interstitial H near the SiO2/Al0.25Ga0.75N interfaces on both polar faces, 3.4 Å into the Al0.25Ga0.75N from interface 1, the metal face, (0001), of Al0.25Ga0.75N against SiO2, bonded to 1 N at charge +1, bonded to 2 Al + 1 Ga at charge -1 by DFT-r2SCAN (remark: one site in one model; shallow levels aren't counted; its depth differs with its charge) -> stable charge state at the VBM of Al0.25Ga0.75N 1 e, equilibrium charge state with E_F at the conduction band edge of Al0.25Ga0.75N -1 e